DFT results

## MoP in P-6m2, -0.8% uniaxial strain along [0001]
LDA results
near-Fermi-level density of states (DOS, window half-width ≈ 0.2 eV): 0.387 states/eV per atom
average v_F: 6.282 10⁵ m/s
energy relative to the unstrained structure: 1.240 meV atom⁻¹
uniaxial tensile stress (negative in compression): -3.433 GPa

## AlVScAs in Pm
PBE results
near-Fermi-level density of states (DOS, window half-width ≈ 0.2 eV): 0.478 states/eV per atom

## ZrHf3Si4 in Pmm2, on the lattice of ZrTa3Si4
PBE results
remark: doubtful
near-Fermi-level density of states (DOS, window half-width ≈ 0.2 eV): 0.575 states/eV per atom

## K2TaBiO6 in P4mm, on the lattice of K2TaNbO6
PBE results
remark: doubtful
near-Fermi-level density of states (DOS, window half-width ≈ 0.2 eV): 0.110 states/eV per atom

## VBiO₃ in P4mm
LDA results
near-Fermi-level density of states (DOS, window half-width ≈ 0.2 eV): 0.460 states/eV per atom
spin polarization near the Fermi level: 82.16 %
largest atomic spin magnetic moment: 1.795 Bohr magnetons

## MoW₂Si₆ in Immm
PBE results
near-Fermi-level density of states (DOS, window half-width ≈ 0.2 eV): 0.091 states/eV per atom

## InAg₂ in Cm, +2.4% biaxial strain parallel to (001)
r²SCAN results
near-Fermi-level density of states (DOS, window half-width ≈ 0.2 eV): 0.234 states/eV per atom
energy relative to the unstrained structure: 7.735 meV atom⁻¹
average in-plane stress (σ_xx + σ_yy)/2 (tensile > 0): 2.503 GPa

## PtAg₃ in Pm3̄m, +2.25% biaxial strain in (001), no Poisson relaxation
r²SCAN results
near-Fermi-level density of states (DOS, window half-width ≈ 0.2 eV): 0.258 states/eV per atom
average v_F: 9.405 10⁵ m/s
energy relative to the unstrained structure: 13.56 meV atom⁻¹
average in-plane stress (σ_xx + σ_yy)/2 (tensile > 0): 5.553 GPa